Calculated properties

Task: estimate the r2SCAN+rVV10 result for the reaction [C4H9O3P]H* + MoOCl4 → [C4H9O3P]MoOCl3* + HCl at a full inhibitor layer of butylphosphonic acid (bound by BuPO3H2 + OH* → PC4H10O3* + H2O; 3.4 per nm²) on amorphous SiO2 with 4.1 OH per nm² (1.45 nm² cell) (remark: an unconfirmed saddle; one patch of a glass that a learned potential made; the slab has a lower form).
Answer: Bader charge of the reacting O atom at the transition state -1.48 e, Bader charge of the reacting H atom at the transition state 0.49 e, Bader charge of the reacting Mo atom at the transition state 2.46 e and Bader charge of the reacting Cl atom at the transition state -0.38 e